{"compound": "SrZn2Sn2", "space_group": "P21/m", "system": "(010) surface, 6.8 Å film", "method": "r2SCAN+SOC", "remark": "doubtful", "near-Fermi-level density of states (DOS, window half-width ≈ 0.2 eV) [states/eV per atom]": 0.408}
{"compound": "CeRuAsO", "space_group": "P4/nmm", "method": "r2SCAN+SOC", "near-Fermi-level density of states (DOS, window half-width ≈ 0.2 eV) [states/eV per atom]": 0.718, "max. atomic spin moment m_s [Bohr magnetons]": 0.662, "maximum absolute site-resolved orbital moment m_orb [Bohr magnetons]": 0.231}
{"compound": "copper iron antimonide CuFeSb", "system": "film, in (100) orientation,, thickness: approx. 8 Å", "method": "rVV10", "near-Fermi-level density of states (DOS, window half-width ≈ 0.2 eV) [states/eV per atom]": 0.696, "spin polarisation in the vicinity of the Fermi level [%]": -23.89, "max. atomic spin moment m_s [Bohr magnetons]": 2.365}
{"compound": "NbMo6 intermetallic", "space_group": "R-3", "method": "HSE12s", "near-Fermi-level density of states (DOS, window half-width ≈ 0.2 eV) [states/eV per atom]": 0.410}
{"compound": "LaYGeSe (11-20)", "space_group": "R3m", "system": "film 6.3 angstroms in thickness", "method": "HSE12s", "near-Fermi-level density of states (DOS, window half-width ≈ 0.2 eV) [states/eV per atom]": 0.710}
{"compound": "YScPd4Sn2 intermetallic", "space_group": "R-3m", "system": "(11-20) facet, film 9.3 angstroms in thickness", "method": "r2SCAN+SOC", "near-Fermi-level density of states (DOS, window half-width ≈ 0.2 eV) [states/eV per atom]": 0.562}
{"compound": "NiAgCu2 intermetallic", "space_group": "I4/mmm", "system": "(100) facet, film 3.7 angstroms in thickness", "method": "WC", "near-Fermi-level density of states (DOS, window half-width ≈ 0.2 eV) [states/eV per atom]": 0.587}
{"compound": "Sr4RhAg2 intermetallic", "system": "film, in (110) orientation,, approximately 13 Å thick, indexed in the ordered unit cell, with Ba on the outermost Sr sites", "method": "PBEsol", "near-Fermi-level density of states (DOS, window half-width ≈ 0.2 eV) [states/eV per atom]": 0.686}
{"compound": "BaAu2GaAl intermetallic", "space_group": "P4/nmm", "method": "r2SCAN+SOC", "near-Fermi-level density of states (DOS, window half-width ≈ 0.2 eV) [states/eV per atom]": 0.533}
{"compound": "Ag2In", "space_group": "Cmcm", "system": "(001) surface, 4.8 Å film", "method": "PBEsol", "remark": "doubtful", "near-Fermi-level density of states (DOS, window half-width ≈ 0.2 eV) [states/eV per atom]": 0.463}
{"compound": "PdCu4 intermetallic", "space_group": "C2/m", "method": "r2SCAN+rVV10", "near-Fermi-level density of states (DOS, window half-width ≈ 0.2 eV) [states/eV per atom]": 0.301}
{"compound": "MoRu2Ni2", "space_group": "I4mm", "system": "(110) surface, 3.7 Å film", "method": "v2-sregTM", "near-Fermi-level density of states (DOS, window half-width ≈ 0.2 eV) [states/eV per atom]": 1.434}
{"compound": "Ca2Au2Zn intermetallic", "system": "film, in (100) orientation,, thickness ≈ 11 Å, indices referred to the ordered cell", "method": "LDA", "remark": "doubtful", "near-Fermi-level density of states (DOS, window half-width ≈ 0.2 eV) [states/eV per atom]": 0.437}
{"compound": "hexagonal Laves phase ZrV2 (10-10)", "system": "film 13.4 angstroms in thickness", "method": "HSE06", "near-Fermi-level density of states (DOS, window half-width ≈ 0.2 eV) [states/eV per atom]": 1.109}
{"compound": "ordered Ga0.5Al0.5As (11-20)", "space_group": "P-3m1", "system": "film 7.5 angstroms in thickness", "method": "HSE06", "near-Fermi-level density of states (DOS, window half-width ≈ 0.2 eV) [states/eV per atom]": 0.340}
{"compound": "ruthenium bismuth oxide RuBiO4", "space_group": "P2_1/c", "system": "(001) facet, film 11.0 angstroms in thickness", "method": "HSE06", "near-Fermi-level density of states (DOS, window half-width ≈ 0.2 eV) [states/eV per atom]": 0.156}
{"compound": "Si3CGe2 (11-20)", "space_group": "P3m1", "system": "film 5.5 angstroms in thickness", "method": "PBEsol", "near-Fermi-level density of states (DOS, window half-width ≈ 0.2 eV) [states/eV per atom]": 0.422}
{"compound": "NbRhPtCu intermetallic", "space_group": "I-4m2", "method": "LDA", "near-Fermi-level density of states (DOS, window half-width ≈ 0.2 eV) [states/eV per atom]": 0.427, "avg. Fermi velocity v_F [10⁵ m/s]": 5.570}
{"compound": "gold antimonide AuSb", "space_group": "Fm-3m", "system": "(110) facet, film 8.0 angstroms in thickness", "method": "PBEsol", "remark": "doubtful", "near-Fermi-level density of states (DOS, window half-width ≈ 0.2 eV) [states/eV per atom]": 0.523}
{"compound": "BaMgCu2 intermetallic", "space_group": "R-3m", "method": "r2SCAN+SOC", "near-Fermi-level density of states (DOS, window half-width ≈ 0.2 eV) [states/eV per atom]": 0.550, "avg. Fermi velocity v_F [10⁵ m/s]": 5.572}
{"compound": "titanium tantalum germanide TiTa2Ge6", "system": "film, in (001) orientation,, film thickness ca. 14 Å, {0001} surface in the underlying hexagonal setting, Nb substitution at the outermost Ta positions", "method": "HSE06", "near-Fermi-level density of states (DOS, window half-width ≈ 0.2 eV) [states/eV per atom]": 0.540}
{"compound": "yttrium platinum aluminum silicide Y3PtAl3Si2", "space_group": "P-62m", "system": "(10-10) facet, film 17.8 angstroms in thickness", "method": "PBEsol", "near-Fermi-level density of states (DOS, window half-width ≈ 0.2 eV) [states/eV per atom]": 0.344}
{"compound": "SrAgZn2In intermetallic", "space_group": "Imm2", "system": "(100) facet, film 6.5 angstroms in thickness", "method": "PBEsol", "near-Fermi-level density of states (DOS, window half-width ≈ 0.2 eV) [states/eV per atom]": 0.576}
{"compound": "Y4Ag2ZnAl intermetallic", "space_group": "R-3m", "system": "(10-10) facet, film 7.3 angstroms in thickness", "method": "BEEF-vdW", "near-Fermi-level density of states (DOS, window half-width ≈ 0.2 eV) [states/eV per atom]": 1.097}
{"compound": "CaMg4Ag2", "space_group": "P42/mnm", "system": "(001) surface, 9.1 Å film", "method": "PBEsol", "remark": "doubtful", "near-Fermi-level density of states (DOS, window half-width ≈ 0.2 eV) [states/eV per atom]": 0.373}
{"compound": "CuClI", "space_group": "C2/m", "system": "two-dimensional structure, 2 ML", "method": "PBEsol+D3(BJ)", "near-Fermi-level density of states (DOS, window half-width ≈ 0.2 eV) [states/eV per atom]": 0.660}
{"compound": "indium selenide In3Se", "space_group": "R-3m", "system": "(10-10) facet, film 5.7 angstroms in thickness", "method": "r2SCAN+D3(BJ)", "near-Fermi-level density of states (DOS, window half-width ≈ 0.2 eV) [states/eV per atom]": 0.299}
{"compound": "palladium telluride Pd5Te", "space_group": "C2/m", "system": "(110) facet, film 9.2 angstroms in thickness", "method": "MS-B86bl", "near-Fermi-level density of states (DOS, window half-width ≈ 0.2 eV) [states/eV per atom]": 0.674}
{"compound": "PtAg intermetallic", "space_group": "P4/nmm", "method": "mBEEF", "near-Fermi-level density of states (DOS, window half-width ≈ 0.2 eV) [states/eV per atom]": 0.851, "avg. Fermi velocity v_F [10⁵ m/s]": 4.191}
{"compound": "NbW intermetallic", "space_group": "Amm2", "method": "PBEsol", "near-Fermi-level density of states (DOS, window half-width ≈ 0.2 eV) [states/eV per atom]": 0.609}
{"compound": "ScInAl", "space_group": "P-6m2", "system": "(11-20) surface, 11.6 Å film", "method": "N12", "near-Fermi-level density of states (DOS, window half-width ≈ 0.2 eV) [states/eV per atom]": 0.597}
{"compound": "Ge3Si2C", "space_group": "P3m1", "system": "(11-20) surface, 5.6 Å film", "method": "HSE06", "near-Fermi-level density of states (DOS, window half-width ≈ 0.2 eV) [states/eV per atom]": 0.193}